DFT results

crystal  space group  system  method  remark  result
orthorhombic CaNbO3 (001)  -  8.2 Å film  HSE06  -  calculated band gap E_g 0.00 eV
Sc3Ni7P4  C2/m  neutral Ni vacancy (site 1 of 4), 28-atom cell  HSE06  -  DOS near E_F (about ±0.4 eV) 0.403 states/eV per atom
ZrTa8Nb2  -  (001) thin film, about 7 Å thick (on the ordered crystal's own axes), with Hf for the outermost Ta  r²SCAN  -  calculated band gap E_g 0.00 eV
RhPdBi4  No. 123  Pb substituting for Bi (Pb_Bi), 1 in 16  r²SCAN  -  substitution energy 0.17 eV
Pd6BBi2 (111)  No. 225  9.6 Å film  r²SCAN  -  E_vac − E_F 4.51 eV
SbBrCl3  No. 1  -  r2SCANh  doubtful  calculated width of the largest electronic gap close to E_F 2.323 eV
Hf4ZrC4N  No. 160  neutral native N interstitial (N_i), 40-atom cell  r²SCAN  -  maximum atomic displacement in the host lattice 0.164 Å
In2Ga4PAs5  No. 156  Ge substituting for In (Ge_In) (next to 1 As and 3 P), 1 in 8  r²SCAN  -  cell parameter a 4.078 Å; cell length c 20.08 Å; average of the 4 shortest interatomic distances from the doping site 2.444 Å; atomic volume change ΔΩ/Ω_0 -0.323 %
NbGeTe4  No. 36  isolated sheet, 1 layer  rVV10  -  DOS near E_F (about ±0.2 eV) 0.490 states/eV per atom
PtS  P42/mmc  Ag substituting for Pt, 1 in 16  MACE-MPA-0 (machine-learned potential)  -  substitution energy 0.77 eV
Mg3Sc4Rh  No. 123  -  HSE06  -  calculated band gap E_g 0.00 eV
Ca2Pt4Ga3Al  P-4m2  neutral Ca interstitial, 30-atom cell  r2SCAN+SOC  -  DOS near E_F (about ±0.4 eV) 0.375 states/eV per atom
Zr5ScSn2  No. 139  -  PET-MAD-S 1.6 (machine-learned potential)  -  cell volume per atom 22.1 Å³ per atom
Ti4AlSnC2  No. 187  neutral Ti-on-Sn antisite (Ti_Sn), 32-atom cell  HISS  -  DOS near E_F (about ±0.4 eV) 0.359 states/eV per atom
CsK2ScP2O8  No. 164  neutral H in an interstitial position (H_i), 28-atom cell  r²SCAN  -  calculated width of the largest electronic gap close to E_F 5.025 eV; calculated occupied-unoccupied gap 0.000 eV
Pt4S3Se5  -  isolated sheet  PBEsol  doubtful  CBM depth below vacuum 4.33 eV
TiNi3Si8  R-3m  -  PBEsol  -  compression modulus 145 GPa
B6N3P2As  P3m1  -  r2SCAN+SOC  -  DOS near E_F (about ±0.4 eV) 0.034 states/eV per atom
Sr5MgIn4 (110)  No. 123  8.6 Å film  SCAN+rVV10  -  E_vac − E_F 3.28 eV
Ba3Ti2MnO9  No. 164  neutral missing O atom (v_O) (next to 1 Mn and 1 Ti), 30-atom cell, from the pure elements  r²SCAN  -  energy of formation 3.12 eV
Sr4PbSe5  I4/m  (100) surface, 14.7 Å film  HSE06  -  calculated E_g (direct) 2.491 eV
bixbyite In2O3  No. 206  Au substituting for In (Au_In) (site 1 of 2), 1 in 16  r²SCAN  -  substitution energy 5.59 eV
ScNbPd14  No. 123  Pt substituting for Pd (Pt_Pd) (site 2 of 5), 1 in 28  SCAN+rVV10  -  DOS near E_F (about ±0.4 eV) 0.943 states/eV per atom
NbVMo2B4  Amm2  Ga substituting for B (site 1 of 3), 1 in 12  r²SCAN  -  cell parameter a 6.249 Å; unit-cell edge length b 3.206 Å; cell length c 8.527 Å; average of the 2 shortest interatomic distances from the doping site 2.115 Å; atomic volume change ΔΩ/Ω_0 4.072 %